When neutral antisite S on the P sublattice (SP) (site 2 of 2) in ferroelectric SnPS3 (periodic cell with 40 atoms) is calculated with PBE, the total spin magnetic moment of the cell is 1 μ_B and the maximum local spin moment is 0.350 μ_B.
When the (11-20) surface of MoSi3C4 (space group P3m1) (6.2 Å film) is calculated with PBE, the conduction band minimum below the vacuum level is 4.79 eV.
We ran LDA on the (110) surface of MnZn (space group Pm-3m) (8.3 Å film) (remark: doubtful: it includes the strain energy of another functional's geometry) and found that its γ_surf is 2.16 J m⁻².
When the (110) surface plane of beta-Ni4Mo (12.2 Å thick film) is calculated with PBEsol (remark: doubtful: it includes the strain energy of another functional's geometry), the γ_surf is 2.89 J m⁻².